When TaNbNi2B2 in Amm2 is calculated with DFT-r2SCAN, the elastic constant (C44) is 154 GPa, the elastic constant (C55) is 135 GPa and the elastic constant (C66) is 239 GPa.

When SrZr(PO₄)₂ in C2/m, No. 12 is calculated with DFT-r2SCAN, the elastic constant (C11) is 87.0 GPa, the elastic constant (C12) is 45.6 GPa, the elastic constant (C13) is 28.7 GPa, the elastic constant (C22) is 198 GPa, the elastic constant (C23) is 59.3 GPa and the elastic constant (C33) is 116 GPa.

When La₃Mg₄Ni₄ in Immm, No. 71 is calculated with DFT-r2SCAN, the elastic constant (C11) is 74.2 GPa, the elastic constant (C12) is 51.3 GPa, the elastic constant (C13) is 54.8 GPa, the elastic constant (C22) is 94.4 GPa, the elastic constant (C23) is 38.0 GPa and the elastic constant (C33) is 78.0 GPa.

When C₆H₆As₂Cl₄N₂ in P-1, No. 2 is calculated with r2SCAN+rVV10, the elastic constant (C44) is 7.4 GPa, the elastic constant (C55) is 7.8 GPa, the elastic constant (C66) is 3.3 GPa, the elastic constant (C14) is -1.4 GPa, the elastic constant (C15) is 0.7 GPa and the elastic constant (C16) is -0.2 GPa.

When Sc₂Ru₄Ga₃ in C2/m, No. 12 is calculated with DFT-r2SCAN, the elastic constant (C11) is 264 GPa, the elastic constant (C12) is 126 GPa, the elastic constant (C13) is 121 GPa, the elastic constant (C22) is 259 GPa, the elastic constant (C23) is 94.8 GPa and the elastic constant (C33) is 271 GPa.

We ran DFT-r2SCAN on Ru₃IrGa₄ in Pmmm, No. 47 and found that its elastic constant (C44) is 88.3 GPa, its elastic constant (C55) is 115 GPa and its elastic constant (C66) is 116 GPa.

We ran DFT-r2SCAN on Y₄AgAl₃ in P4/mmm, No. 123 and found that its elastic constant (C11) is 89.2 GPa, its elastic constant (C12) is 48.1 GPa, its elastic constant (C13) is 62.1 GPa, its elastic constant (C33) is 80.5 GPa, its elastic constant (C44) is 59.1 GPa and its elastic constant (C66) is 57.3 GPa.

When C₁₂H₁₂Br₄O₂ in C2/c, No. 15 is calculated with r2SCAN+rVV10, the elastic constant (C46) is -1.1 GPa.

When Ba₅P₂OS in Cmc2₁, No. 36 is calculated with r2SCAN+rVV10, the elastic constant (C44) is 13.4 GPa, the elastic constant (C55) is 31.6 GPa and the elastic constant (C66) is 23.9 GPa.

We ran DFT-r2SCAN on ScMnGa in Imma, No. 74 and found that its elastic constant (C11) is 158 GPa, its elastic constant (C12) is 37.1 GPa, its elastic constant (C13) is 46.1 GPa, its elastic constant (C22) is 167 GPa, its elastic constant (C23) is 44.3 GPa and its elastic constant (C33) is 165 GPa.

We ran DFT-r2SCAN on Y4AsP2S in P2/m and found that its elastic constant (C46) is 18.9 GPa.

We ran DFT-r2SCAN on La₈RhCu₂ in C2/m, No. 12 and found that its elastic constant (C44) is 15.6 GPa, its elastic constant (C55) is 9.7 GPa, its elastic constant (C66) is 22.1 GPa, its elastic constant (C15) is 2.7 GPa, its elastic constant (C25) is 0.7 GPa and its elastic constant (C35) is -4.0 GPa.

We ran DFT-r2SCAN on Mg₂PdZn₅ in I4/mmm, No. 139 and found that its elastic constant (C11) is 144 GPa, its elastic constant (C12) is 45.3 GPa, its elastic constant (C13) is 71.8 GPa, its elastic constant (C33) is 109 GPa, its elastic constant (C44) is 46.2 GPa and its elastic constant (C66) is 0.9 GPa.

We ran DFT-r2SCAN on CuNiCoSe₄ in Imma, No. 74 and found that its elastic constant (C44) is 35.9 GPa, its elastic constant (C55) is 37.3 GPa and its elastic constant (C66) is 33.7 GPa.

We ran DFT-r2SCAN on La3Cu2Zn3 in Cmcm and found that its elastic constant (C11) is 102 GPa, its elastic constant (C12) is 38.1 GPa, its elastic constant (C13) is 39.6 GPa, its elastic constant (C22) is 64.8 GPa, its elastic constant (C23) is 39.9 GPa and its elastic constant (C33) is 75.9 GPa.

We ran DFT-r2SCAN on ErPt₂Si in Pnma, No. 62 and found that its elastic constant (C11) is 250 GPa, its elastic constant (C12) is 135 GPa, its elastic constant (C13) is 115 GPa, its elastic constant (C22) is 352 GPa, its elastic constant (C23) is 113 GPa and its elastic constant (C33) is 204 GPa.

When Sr₅Au₂Sn in I4/mcm, No. 140 is calculated with DFT-r2SCAN, the elastic constant (C11) is 52.7 GPa, the elastic constant (C12) is 23.7 GPa, the elastic constant (C13) is 24.4 GPa, the elastic constant (C33) is 33.7 GPa, the elastic constant (C44) is 16.9 GPa and the elastic constant (C66) is 18.8 GPa.

We ran DFT-r2SCAN on LaHg2 in P6/mmm and found that its elastic constant (C11) is 125 GPa, its elastic constant (C12) is 48.8 GPa, its elastic constant (C13) is 43.3 GPa, its elastic constant (C33) is 53.1 GPa and its elastic constant (C44) is 20.6 GPa.

When Sc2CoP in Amm2 is calculated with DFT-r2SCAN, the elastic constant (C44) is 63.0 GPa, the elastic constant (C55) is 87.5 GPa and the elastic constant (C66) is 92.4 GPa.

We ran DFT-r2SCAN on Mg₅Rh₄In in P4/mmm, No. 123 and found that its elastic constant (C11) is 166 GPa, its elastic constant (C12) is 73.1 GPa, its elastic constant (C13) is 68.3 GPa, its elastic constant (C33) is 109 GPa, its elastic constant (C44) is 63.4 GPa and its elastic constant (C66) is 71.7 GPa.

When CaCoN₃ in C2/m, No. 12 is calculated with DFT-r2SCAN, the elastic constant (C11) is 120 GPa, the elastic constant (C12) is 29.1 GPa, the elastic constant (C13) is 30.5 GPa, the elastic constant (C22) is 69.7 GPa, the elastic constant (C23) is 43.4 GPa and the elastic constant (C33) is 204 GPa.

We ran DFT-r2SCAN on TmWO₄Br in P-1, No. 2 and found that its elastic constant (C24) is 6.0 GPa, its elastic constant (C25) is -1.8 GPa, its elastic constant (C26) is 2.0 GPa, its elastic constant (C34) is 3.5 GPa, its elastic constant (C35) is 4.2 GPa and its elastic constant (C36) is 1.1 GPa.

We ran DFT-r2SCAN on Cu₃In₂GaSe₆ in C2, No. 5 and found that its elastic constant (C46) is 0.0 GPa.

When Co4Ga in P-1 is calculated with DFT-r2SCAN, the elastic constant (C44) is 56.1 GPa, the elastic constant (C55) is 68.9 GPa, the elastic constant (C66) is 91.1 GPa, the elastic constant (C14) is -1.3 GPa, the elastic constant (C15) is -46.8 GPa and the elastic constant (C16) is 9.8 GPa.